DFT results

## pristine Ru(0001), surface Ru atom (bonded to 9 Ru, and to O of the adsorbate; level with the adsorbate-free surface's top heavy atom) beside intact adsorbed H2O, 0.99 nm⁻² coverage
r2SCAN+rVV10 results
minimum bond distance r_min(Ru–Ru): 2.59 Å
length of the longest ruthenium–ruthenium bond: 2.72 Å
Ru–O bond length to the adsorbate: 2.26 Å

## palladium cluster (n = 2) on a bare alpha-phase Al2O3(0001) substrate, best structure from the search, no reaction with the substrate
r2SCAN+rVV10 results
remark: this method missed its lab check; this method wrongly makes the bulk metal magnetic; the flat form isn't level
E_form per atom (vs. bulk metal): 2.25 eV

## amorphous Si3N4 with 4.3×10¹⁴ cm⁻² NH2 and 4.3×10¹⁴ cm⁻² NH, MoO2Cl2 adsorbed on a full inhibitor layer of phenol (bound by phenol → C6H5O* + H*; 1.7 per nm²), 1.16 nm² surface unit cell
HSE06-D3(BJ)//r2SCAN+rVV10 results
remark: not checked against measurements; one patch of a glass that a learned potential made; the slab has a lower form
adsorption energy for molecular (undissociated) adsorption, negative if favorable: -1.54 eV

## α-quartz silica in P3221, O-site vacancy complexed with Zr on the Si site, charge -1, spin 1/2, about C1 symmetry, nucleus: Zr with 3 O at 1.98 to 2.01 Å, part of the defect and with the most spin
hybrid DFT (HSE06) results
remark: not checked against measurements
⁹¹Zr quadrupole coupling constant C_Q: 39.2 MHz
quadrupole asymmetry parameter: 0.76

## Cu2O(100) with 5.6 bridging OH/nm² (model of native copper oxide), reaction [C2H3O2]* + Ru(EtCp)2 → EtCp* + [C2H3O2]Ru(EtCp)* (Ru(EtCp)2 = bis(ethylcyclopentadienyl)ruthenium) at a full inhibitor layer of acetic acid (bound by AcOH + OH* → C2H3O2* + H2O; 5.6 per nm²), supercell area 1.43 nm², p_gas = 10 Pa
transition-state theory on r2SCAN+rVV10 results
remark: not checked against measurements; a higher saddle may lie on the way; a surface atom is drawn up, over an unknown barrier; no saddle was found; the product can fall back, so it assumes a further step that takes 1 s; the products lie above the transition state; with estimated vibrations
log10 of the net rate per site in s⁻¹ at 150 °C, ignoring competing reactions: -54.2
log10 of the net rate per site in s⁻¹ at 250 °C, ignoring competing reactions: -46.5
log10 of the net rate per site in s⁻¹ at 350 °C, ignoring competing reactions: -41.2

## bare CoSi2(111), ending in a Si-Co-Si trilayer, C atom (bonded to O and Mo; one of 5 alike) of intact adsorbed Mo(CO)6, coverage 0.91 per nm²
r2SCAN on r2SCAN+rVV10 geometries results
remark: at best metastable, as a reacted form is lower
Bader effective charge of carbon in the ground state: 0.84 e
Bader atomic charge q(C) in the core-hole final state, hole charge counted: 0.20 e
extra electrons in the adsorbate's Bader volumes with the core hole relative to the ground state (overestimate of charge transfer): 0.96
range of initial-state C 1s core-level shifts among like atoms (max − min): 0.30 eV

## amorphous InGaZnO4 with a surface OH concentration of 6.9 per nm², reaction O-GaEt2* + H2O → O-GaEt(OH)* + C2H6 (co-reactant's ligand exchange; following O-H* + GaEt3 → O-GaEt2* + C2H6; the grafted Ga is bonded to two O of the surface), surface cell area 1.16 nm²
ωB97M-V//r2SCAN+rVV10 results
remark: r2SCAN+rVV10 missed its lab check on barriers; a lower path may exist; one patch of a glass that a learned potential made
relative energy of the transition state (zero = separated reactants): 0.62 eV
backward barrier from the adsorbed products: 1.75 eV

## the a fault with a vector of about [0.45 -0.41 0.5], which began as the Al-rich antiphase boundary on (2 1 0) with displacement vector 1/2[1 -1 1] in CsCl-type RuAl
DFT (r2SCAN) results
remark: it slid to another displacement vector as it relaxed
radius of the largest sphere containing no nuclei: 1.77 Å

## bare Cu(111) surface, reaction [C4H10O3P]* + HfCl4 → Cl* + [C4H10O3P]HfCl3* at a full inhibitor layer of butylphosphonic acid (bound by BuPO3H2 → PC4H10O3* + ½ H2; 5.4 per nm²), 1.48 nm² surface unit cell
rev-vdW-DF2//r2SCAN+rVV10 results
remark: not checked against measurements; includes a rearrangement of the surface
adsorbed-product state energy with respect to the isolated reactants: 0.22 eV

## calcium-doped HfO2 in the polar Pca2_1 phase, Ca on 3.12% of cation sites with compensating V_O on 1.56% of O sites, uniform switching through the tetragonal structure, (001) film, ε_biax = -3%, one quasirandom Hf31CaO63 cell
r2SCAN+rVV10 results
remark: this method missed its lab check; real films switch at far lower fields
E_c (intrinsic, max. path slope, forward): 16.3 MV/cm
intrinsic switching field from the maximum slope of the energy path, backward: 13.6 MV/cm

## an isolated pair of neutral K and Ca atoms, lowest electronic state found, spin-unrestricted
scalar-relativistic r2SCAN results
N_α − N_β at R = 3.25 Å: 1
N_α − N_β at R = 3.5 Å: 1
N_α − N_β at R = 3.75 Å: 1

## bare (-111)-oriented monoclinic ZrO2 surface, ordered monolayer of the amine C4H11N (R-NH2 → RNH2*, R = butyl)
rev-vdW-DF2 results
remark: this kind of calculation missed its lab check
preferred areal density based on per-molecule energy (2.25 versus 4.51): 2.25 molecules/nm²

## zirconium monosilicide in Cmcm, Zr-site vacancy
RPBE + defect scattering theory results
remark: not checked against measurements
direction-averaged residual resistivity per atomic percent in the dilute limit: 53.8 μΩ cm per at.%

## monoclinic hafnia in P21/c, N interstitial complexed with Si on the Hf site, ground-state configuration in each charge state
hybrid DFT (HSE06) results
remark: not checked against measurements
trap level E_t − E_v (+2/+1): 2.35 eV
pressure derivative of the (+2/+1) level position above the valence-band maximum: -6 meV/GPa
shift per unit pressure of the (+2/+1) trap depth measured from the conduction band edge, E_C − E_T: 6 meV/GPa

## gas-phase reaction Ir(allyl)(C2H4)2 → Ir(C2H4)2 + allyl
CCSD(T)//PBE0-D3(BJ) results
remark: not checked against measurements; the program warned about an electronic state
bond strength as the dissociation enthalpy at T = 298 K: 281.6 kJ/mol

## gaseous Ir(CO)2(NO), name: dicarbonyl(nitrosyl)iridium
B2GP-PLYP-D3(BJ)//ωB97X-D3(BJ) results
remark: not checked against measurements; spin-contaminated
first vertical ionization energy: 9.38 eV
EA (vertical): 1.77 eV
adiabatic electron affinity EA_ad: 1.96 eV
vertical detachment energy of the anion: 2.18 eV

## missing O atom near the interface of amorphous SiO2 with amorphous InGaZnO4, site in the amorphous InGaZnO4 film, 1.2 Å off interface 2, CN = 3 (In)
HISS results
remark: one site in one model; a metastable level in HSE06; the glass itself may hold the carrier; includes a wider rearrangement of the stack; not converged with the cell's size; a lower structure may be missing; the same calculation in HSE06 missed its lab check
E_t − E_v (+2/+1), a-InGaZnO4: 3.08 eV

## Hf0.5Zr0.5O2:Sc (12.5 cat%) in the monoclinic P21/c phase with compensating V_O on 3.12% of sites, epitaxially strained to the (001) plane of the polar phase at 0% biaxial strain, in its own lowest-energy orientation, single Hf14Zr14Sc4O62 SQS
DFT (LDA) results
remark: not checked against measurements
shortest edge length of the pseudo-cubic unit cell: 5.006 Å
second-longest pseudocubic lattice parameter: 5.142 Å
longest cell edge in the pseudocubic setting: 5.244 Å

## H-atom loss on electron ionization of gaseous PH2Cl (products: PHCl⁺ + H + 2 e⁻)
CCSD(T)//ωB97X-D3(BJ) results
remark: not checked against measurements
thermochemical threshold at 0 K: 12.31 eV

## amorphous oxide with a metal composition of In:Ga:Zn = 2:1:1, O atom (bonded to 1 In, 1 Ga and 2 Zn; 3.16 Å from the defect) at an O vacancy holding one H (charge -1; as H on metal; the missing O was bonded to 1 In and 2 Ga; nearest metals Ga at 1.9 Å, In at 2.0 Å, Ga at 2.7 Å, Zn at 3.1 Å and Zn at 3.3 Å)
DFT (r2SCAN) results
remark: not checked against measurements; a learned potential made the glass; it may ionize in a larger cell; metals trap two of the electrons, and in HSE06 such forms are almost never as stable as charge +1; without the cell's charged background, about 0.2 eV higher per unit of positive charge; with the core hole its sign may differ
initial-state O 1s core-level binding energy shift relative to the O average in the defect-free film: 0.02 eV
initial-state oxygen 1s core-electron binding energy minus that of the same atom without the defect: -0.05 eV

## Mg/Zr co-substituted wurtzite GaN with cation-site fractions of 4.17% Mg and 4.17% Zr, zero stress, one Ga44Mg2Zr2N48 special quasirandom structure (SQS)
r2SCAN+rVV10 results
remark: not checked against measurements
√(C_33^D/ρ): 7.89 km s⁻¹

## amorphous In-Ga oxide (In:Ga = 3:1), In atom (bonded to 5 O; 3.92 Å from the defect) at an O vacancy (charge 0; the missing O was bonded to 2 In and 2 Ga; nearest metals Ga at 1.8 Å, In at 1.9 Å, Ga at 2.2 Å, In at 2.7 Å and Ga at 3.3 Å)
DFT (r2SCAN) results
remark: not checked against measurements; a learned potential made the glass; it may ionize in a larger cell; with the core hole its sign may differ
initial-state In 1s core-level binding energy shift relative to the In average in the defect-free film: -0.12 eV
initial-state indium 1s core-electron binding energy minus that of the same atom without the defect: -0.03 eV

## vacuum-separated Hf0.5Zr0.5O2 (011) slab containing 4 cation planes and constructed from the non-centrosymmetric orthorhombic structure (space group Pca2_1), c as the polar axis, Hf layers alternating with Zr layers, 37 Å² surface cell with 1 H⁺ bound to the negative side and 1 OH⁻ to the positive side
r2SCAN+rVV10 results
remark: not checked against measurements
average bond length of 2-fold coordinated O at the negative polar surface: 2.04 Å
mean net atomic charge from Bader analysis for oxygen bonded to 2 cations on the face at the negative end of the polarisation: -1.30 e
average bond length of 3-fold coordinated O at the negative polar surface: 2.12 Å
mean net atomic charge from Bader analysis for oxygen bonded to 3 cations on the face at the negative end of the polarisation: -1.31 e
average M–OH distance for OH bridging 2 metal centers on the P− side: 2.21 Å
mean q_Bader of OH bound to 2 cations (P− surface): -0.71 e

## (11-23)[1-100] symmetric tilt GB in hcp Os
PBEsol+SOC + Landauer transport results
remark: the same calculation in r2SCAN missed its lab check
resistance-area product: 0.793 fΩ m²
⟨R⟩, average electron reflection probability: 52.3 %
G/A (Landauer): 0.6600 ×10¹⁵ S/m²

## gas-phase reaction TiCp(OMe)3 + NH3 → Ti(NH2)(OMe)3 + CpH
r2SCAN-D4//PBE0-D3(BJ) results
remark: not checked against measurements
298 K reaction enthalpy: 67.5 kJ/mol

## pristine W(110), surface W atom (bonded to 10 W, and to O of the adsorbate; 0.1 Å above the adsorbate-free surface's top heavy atom; one of 2 alike) beside intact adsorbed hexafluoroacetylacetone (enol), 0.88 nm⁻² coverage
r2SCAN ΔSCF on r2SCAN+rVV10 geometries results
remark: its lab check passed, but had no case like this
binding energy E_b of the tungsten 4f7/2 level with respect to the Fermi energy after calibration to one experimental line: 31.38 eV
W 4f7/2 chemical shift referenced to the substrate's own W 4f7/2 line: -0.01 eV
W 4f7/2 XPS shift due to initial-state effects, measured from the substrate's own peak: 0.18 eV
W 4f7/2 final-state shift vs. the substrate line: -0.19 eV

## HCHO adsorbed at the Si-terminated (011) face of MnP-structured RhSi, with axes b < a < c
detailed balance with unit sticking on r2SCAN+rVV10//rev-vdW-DF2 results
remark: the same calculation in rev-vdW-DF2 missed its lab check on binding energies
log10(k_des/s⁻¹) at 200 °C: -1.6
log10(k_des/s⁻¹) at 300 °C: 1.7
log10(k_des/s⁻¹) at 400 °C: 3.9

## InGaZnO4:Ge (R3m, 11.1% substitution on the In site, [Ge] = 1.4×10²¹ cm⁻³), crystalline, Ga and Zn in distinct layers, ordered neutral dopants, lattice constants fixed at pristine r2SCAN values, SOC neglected
HSE06 on r2SCAN geometries results
remark: not checked against measurements
root-mean-square matrix element for electron scattering by dopants, multiplied by the cell volume, at wavevector transfer 0.73 Å⁻¹ and 1.51 eV from the band edge: 15 eV Å³

## gas-phase ion-pair formation e⁻ + Zn(OSiMe3)2 → Zn(OSiMe3)⁺ (rearranged) + OSiMe3⁻ + e⁻
PBE0-D3(BJ)//ωB97X-D3(BJ) results
remark: not checked against measurements
thermochemical threshold at 0 K: 7.62 eV

## the gas-phase reaction In(NEtMe) → InH + MeN=CHMe
transition-state theory on ωB97M-V//PBE0-D3(BJ) results
remark: not checked against measurements; the saddle lies below the separated products
log10 of the first-order rate coefficient at the high-pressure limit, in s⁻¹, at 200 °C: 0.2
log10 of the first-order rate coefficient at the high-pressure limit, in s⁻¹, at 300 °C: 2.5
log10 of the first-order rate coefficient at the high-pressure limit, in s⁻¹, at 400 °C: 4.2

## pair of neutral Na and Sn atoms in vacuum, collision: head-on, energy: CM frame, electronic state: lowest found
scalar-relativistic Hartree-Fock results
remark: not checked against measurements
distance of closest approach r_0 at E = 1 eV: 2.157 Å
distance of closest approach r_0 at E = 3 eV: 1.935 Å
distance of closest approach r_0 at E = 10 eV: 1.591 Å
distance of closest approach r_0 at E = 30 eV: 1.281 Å
distance of closest approach r_0 at E = 100 eV: 0.999 Å
distance of closest approach r_0 at E = 300 eV: 0.752 Å

## GaSb in F-43m, Zr on Ga's site at the antiphase boundary on (110), charge +1
r2SCAN (VASP) results
remark: not checked against measurements
segregation energy at the site closest to the fault plane (negative = bound): 0.469 eV
segregation energy at the lowest-energy site near the fault (negative = bound): -0.025 eV